DFT-PBEsol gives Ca$_2$YS$_3$ (space group P$\bar{3}$m1, #164) (+1.5% uniaxial strain along [0001]) a volume of 21.6 Å³ per atom.

DFT (LDA) gives ZrAgIn$_2$ (space group P4/mmm, #123) a lowest optical-branch frequency at the BZ center (negative for an imaginary mode) of 90.87 cm⁻¹.

DFT-PBEsol gives NbWO$_4$ (space group Cmmm, #65) a volume of 11.3 Å³ per atom.

DFT-r2SCAN gives TiV (space group Pm-3m) (remark: not the ground state; doubtful) a formation energy from the elements of 0.16 eV per atom.

DFT-HSE06 predicts that MgCu (space group P4/mmm) has an electronic DOS in a window of about ±0.4 eV centered on the Fermi energy of 0.240 states/eV per atom.

vdW-DF-cx gives La2Cu (space group I4/mcm) (remark: doubtful: it relaxed to a cell whose proportions differ from the given one's by over 8%) an electronic DOS in a window of about ±0.2 eV centered on the Fermi energy of 1.226 states/eV per atom.

MS0 predicts that Nb$_2$Ru (space group P$\bar{3}$m1, #164) (at 6 GPa) has a volume of 15.8 Å³ per atom.

SevenNet-l3i5 (machine-learned potential) predicts that CuAl2-type Ta$_2$Ni (-2% biaxial strain in the (100) plane) (remark: without LO-TO splitting) has an ω$_{max}$(Γ) of 336 cm⁻¹.

PET-OMAD-S+D3(BJ) (machine-learned potential) gives In$_8$PAs$_5$Sb$_2$ (space group R3m, #160) (remark: without LO-TO splitting) an ω$_{max}$(Γ) of 316 cm⁻¹.

DFT-PBEsol predicts that BaCaF$_2$Br$_2$ (space group P4mm, #99) has a hole effective mass m$_h$* harmonically averaged over directions of 1.068 m_0, a shear modulus (VRH average) of 19.87 GPa, a Young's modulus E in the Hill approximation of 51.61 GPa, a C11 of 76.52 GPa and a C12 of 28.99 GPa.

HSE06+D3 predicts that HgF (space group I4/mmm, #139) (at 2 GPa) (remark: doubtful: two programs disagree under rVV10) has a mean NN distance of 2.159 Å, a minimum first-shell coordination distance d$_{min}$ of F of 2.159 Å and a maximum first-shell F–neighbour separation r$_{max}$ of 2.159 Å.

GAM gives ScNiCoIn (space group F$\bar{4}$3m, #216) a compression modulus of 102 GPa.

N12 gives MnMg3Se4 (space group P-42m) a max. atomic spin moment m$_s$ of 4.191 Bohr magnetons.

DFT-r2SCAN gives In$_3$AlO$_6$ (space group P$\bar{6}$m2, #187) (remark: without LO-TO splitting) an ω$_{max}$(Γ) of 763 cm⁻¹.

DFT-r2SCAN gives Pd$_3$PtS$_4$ (space group Fmmm, #69) an average distance from Pd to its 4 nearest neighbors of 2.331 Å.

GW (G0W0 from r²SCAN) predicts that GaAl$_2$P$_2$Sb (space group Imm2, #44) (on the lattice of GaAl2P2As) has a calculated direct band gap of 1.651 eV.